α-quartz silica, Mg-P pair (Mg$_{Si}$–P$_{Si}$), charge -1, C1 symmetry, local vibrational mode: the highest of 2, mainly a stretch of O-P by RPBE at r2SCAN's lattice (remark: its lab check passed, but had no case like this; may lie within the host's longitudinal optical band) → harmonic vibrational frequency 1248 1/cm
silicon (Si), N-Sn pair (N$_{Si}$–Sn$_{Si}$), charge -1, Cs but nearly C3v symmetry, local vibrational mode: the highest of 2 by r²SCAN → harmonic vibrational frequency 674 1/cm, harmonic vibrational frequency (64-site supercell, single k-point) 669 1/cm, harmonic LVM frequency (defect nitrogen as ¹⁵N instead of ¹⁴N) 657 1/cm